Calculated properties

- Cs2Se3 [#36]: r2SCAN+rVV10 crystal density 4.51 g/cc, E_hull (compound itself excluded from the hull) -35 meV atom⁻¹, E_coh per atom 2.95 eV/atom
- Al5C3N [#186]: r²SCAN crystal density 3.02 g/cc, E_hull (compound itself excluded from the hull) 54 meV atom⁻¹, E_coh per atom 5.55 eV/atom; vs lab value: density 3.039 g/cm³ (X-ray density, X-ray diffraction)
- CsBiO2 [#15]: r²SCAN crystal density 6.32 g/cc, E_hull (compound itself excluded from the hull) -16 meV atom⁻¹, E_coh per atom 3.62 eV/atom
- Ba3AsN [Pnma]: r²SCAN crystal density 5.29 g/cc, E_hull (compound itself excluded from the hull) 17 meV atom⁻¹, E_coh per atom 3.75 eV/atom
- sodium yttrium carbonate [#26]: r²SCAN crystal density 3.43 g/cc, E_hull (compound itself excluded from the hull) 13 meV atom⁻¹, E_coh per atom 6.02 eV/atom
- TlVO2F2 [#57]: r²SCAN crystal density 5.71 g/cc, E_hull (compound itself excluded from the hull) 0 meV atom⁻¹, E_coh per atom 4.83 eV/atom
- LiThCu4 [#216]: GGA-PBE crystal density 8.54 g/cc, E_hull (compound itself excluded from the hull) -7 meV atom⁻¹, E_coh per atom 3.81 eV/atom, DOS(E_F) 0.60 per eV per atom
- BeGeP2 [I-42d]: r²SCAN crystal density 3.41 g/cc, E_hull (compound itself excluded from the hull) -41 meV atom⁻¹, E_coh per atom 3.95 eV/atom
- Na3HSe [Pm-3m]: r²SCAN crystal density 2.72 g/cc, E_hull (compound itself excluded from the hull) 24 meV atom⁻¹, E_coh per atom 2.47 eV/atom
- cotunnite-type thorium oxide: r²SCAN crystal density 10.64 g/cc, E_hull (compound itself excluded from the hull) 134 meV atom⁻¹, E_coh per atom 7.93 eV/atom; vs lab value: ThO2 (Fm-3m): density 9.9 g/cm³, cohesive energy 8.022 eV per atom (heats of formation)
- Nb4BAs3 [P-6m2]: r²SCAN crystal density 7.57 g/cc, DOS(E_F) 0.259 per eV per atom
- niobium trihydride [#223]: r²SCAN crystal density 6.35 g/cc, E_hull (compound itself excluded from the hull) 232 meV atom⁻¹, DOS(E_F) 0.38 per eV per atom
- Ca6La6O3(BO3)8 [Cm]: r²SCAN crystal density 4.54 g/cc, E_hull (compound itself excluded from the hull) 25 meV atom⁻¹, E_coh per atom 6.72 eV/atom
- Na2MgF4 [#55]: r2SCAN+rVV10 crystal density 3.01 g/cc, E_hull (compound itself excluded from the hull) 14 meV atom⁻¹, E_coh per atom 4.46 eV/atom
- lithium magnesium phosphate [#82]: r²SCAN crystal density 2.55 g/cc, E_coh per atom 5.24 eV/atom
- PrN2 [#139]: r²SCAN crystal density 6.70 g/cc, E_hull (compound itself excluded from the hull) 193 meV atom⁻¹, DOS(E_F) 0.55 per eV per atom
- Li2Pt2ZnGe2 [#25]: r²SCAN crystal density 9.61 g/cc, E_hull (compound itself excluded from the hull) 47 meV atom⁻¹, E_coh per atom 3.94 eV/atom, DOS(E_F) 0.35 per eV per atom
- Ta2W [#139]: r²SCAN crystal density 17.53 g/cc, E_coh per atom 8.04 eV/atom, DOS(E_F) 0.89 per eV per atom
- Mn3Pd3Si2As [#189]: r²SCAN crystal density 7.62 g/cc, E_hull (compound itself excluded from the hull) 83 meV atom⁻¹, E_coh per atom 4.25 eV/atom, DOS(E_F) 0.31 per eV per atom
- SrLuTcH6 [#156]: r²SCAN crystal density 5.91 g/cc, E_hull (compound itself excluded from the hull) 76 meV atom⁻¹, E_coh per atom 3.45 eV/atom
- lithium orthoborate [#176]: r2SCAN+rVV10 crystal density 1.81 g/cc, E_hull (compound itself excluded from the hull) 27 meV atom⁻¹, E_coh per atom 5.23 eV/atom
- TiHg [#129]: GGA-PBEsol crystal density 11.20 g/cc, DOS(E_F) 0.76 per eV per atom
- Ge(NH3)Br2 [#8]: r2SCAN+D4 crystal density 3.17 g/cc, E_hull (compound itself excluded from the hull) 13 meV atom⁻¹
- LiMnSb [P4/nmm]: r2SCAN+rVV10 crystal density 5.24 g/cc, E_hull (compound itself excluded from the hull) 119 meV atom⁻¹, E_coh per atom 3.01 eV/atom, DOS(E_F) 0.18 per eV per atom
- Nb3CS2 [#166]: r²SCAN crystal density 6.83 g/cc, E_hull (compound itself excluded from the hull) 49 meV atom⁻¹, E_coh per atom 6.45 eV/atom, DOS(E_F) 0.48 per eV per atom
- MgFeAlH6 [F-43m]: r²SCAN crystal density 3.16 g/cc, E_hull (compound itself excluded from the hull) 162 meV atom⁻¹, E_coh per atom 2.72 eV/atom, DOS(E_F) 0.12 per eV per atom
- zinc-blende magnesium telluride: r²SCAN crystal density 3.73 g/cc, E_coh per atom 3.05 eV/atom; vs lab value: MgTe (phase not stated): cohesive energy 2.86 eV per atom (heats of formation); MgTe (wurtzite, P63mc): density 3.85 g/cm³
- ScNiGa5 [P4/mmm]: r²SCAN crystal density 6.73 g/cc, E_coh per atom 3.73 eV/atom, DOS(E_F) 0.342 per eV per atom
- ZrPt2Zn [#225]: r²SCAN crystal density 13.70 g/cc, E_hull (compound itself excluded from the hull) 79 meV atom⁻¹, E_coh per atom 5.53 eV/atom, DOS(E_F) 0.46 per eV per atom
- BaAlGe [#194]: r²SCAN crystal density 4.62 g/cc, E_hull (compound itself excluded from the hull) -26 meV atom⁻¹, E_coh per atom 3.75 eV/atom, DOS(E_F) 0.45 per eV per atom
- CH2 [Pnma]: r²SCAN crystal density 1.01 g/cc, E_hull (compound itself excluded from the hull) 36 meV atom⁻¹, E_coh per atom 4.28 eV/atom
- platinum dibismuthide [#225]: r²SCAN crystal density 12.88 g/cc, E_hull (compound itself excluded from the hull) 70 meV atom⁻¹, E_coh per atom 3.62 eV/atom, DOS(E_F) 0.37 per eV per atom; vs lab value: PtBi2 (pyrite, Pa-3): density 13.526 g/cm³ (298 K)